Computed values

Sn<sub>4</sub>GeTe<sub>5</sub> (No. 79), +1% biaxial strain parallel to (001) by PBEsol -> energy relative to the unstrained cell 2.296 meV/atom, mean in-plane stress, positive in tension 1.330 GPa
Zr<sub>4</sub>MoN<sub>4</sub> (No. 87), (001) biaxial strain, ε<sub>∥</sub> = +1.5%, ε<sub>⊥</sub> = 0 by revTPSS -> density of states within about 0.2 eV of the Fermi level 0.277 states/eV per atom
ZrSi<sub>2</sub> (No. 181), at the lattice parameters of TaSi<sub>2</sub> by r2SCAN -> mean distance to the nearest neighbour 2.565 Å, mean distance from the Zr site to its 10 nearest neighbours 2.700 Å
BaAuNiF<sub>6</sub> (No. 5) by HSE06 (remark: doubtful: the cells may be in different spin or electronic states, so their differences needn't come from the stated change) -> calculated band gap 2.87 eV